MnFe2Co2 [C2/m], (001) surface, 9.1 Å film by GGA-PBE => density of states within about 0.2 eV of the Fermi energy 1.006 states/eV per atom, degree of spin polarisation around EF -11.98 %, largest on-site spin moment 2.774 Bohr magnetons
epsilon-Ag3Sn, (100)-oriented surface, film 4.9 angstroms in thickness by GGA-PBE => density of states within about 0.2 eV of the Fermi energy 0.532 states/eV per atom
1T-SnSe2, two-dimensional crystal, 4-layer-thick film by LDA+SOC => calculated bandgap energy 0.41 eV [measured: bulk SnSe2 (P-3m1): band gap = 1.02 eV]
ordered Hf0.5Zr0.5GeO4 [I-4], Bi-on-Ge substitution (site 1 of 2), 1 out of 4 by r²SCAN => net magnetic moment of the simulation cell (spin only) 1 Bohr magnetons, largest on-site spin moment 0.172 Bohr magnetons
KScO2 [R-3m], (11-20)-oriented surface, film 9.6 angstroms in thickness by r²SCAN (remark: doubtful: it includes the strain energy of another functional's geometry) => surface energy per unit area 1.15 J/m^2
TiMoS2Se2 [P3m1], neutral native Mo interstitial, supercell size: 24 atoms by rev-vdW-DF2 => density of states within about 0.4 eV of the Fermi energy 0.399 states/eV per atom
Ti3Cr2N5 [R-3m] by r²SCAN (remark: not the ground state; doubtful: it includes the strain energy of another functional's geometry) => enthalpy of formation -1.48 eV per atom
ordered In0.5Ga0.5As0.5P0.5 [Pmc2_1] by PBEsol+D3(BJ) (remark: doubtful: it includes the strain energy of another functional's geometry) => mixing energy relative to InGaP2 and InGaAs2 in the Pmc21 structure -4.401 meV/atom